[r2SCAN] (210) Re2La2O7 surface (Fd-3m) (remark: may be polar): surface energy σ = 1.2 J m-2
[r²SCAN+rVV10] (11-20) SnKAs surface (P63mc): surface energy σ = 0.6 J m-2
[r2SCAN] (310) PdGeO4 surface (Cmmm): surface energy σ = 1.4 J m-2
[r²SCAN+U] FeAlRh2O6 (Pmma), (011) surface: surface energy σ = 2.0 J m-2
[r²SCAN+U] (010) V2SiO4 surface (Pnma): surface energy σ = 1.2 J m-2
[r²SCAN+rVV10] ZrNbMn4 (R3m), (02-21) surface: surface energy σ = 2.3 J m-2
[r2SCAN] (021) CuNi4Co surface (Pmmm): surface energy σ = 2.2 J m-2
[r²SCAN+rVV10] (100) Sn3MgTe4 surface (Pm-3m): surface energy σ = 0.4 J m-2